Calculated properties

Compound, Functional, log10 of the direct Auger recombination coefficient for electrons [cm⁶/s], Lowest X- or L-valley energy relative to the Γ conduction-band minimum [eV]
In₄AsP₃ with +1.8% applied strain, "VASP (HSE06, coarse mesh)", -30.23, 0.897
InAs with −1% applied strain, "VASP (HSE06, coarse mesh)", -27.36, 1.12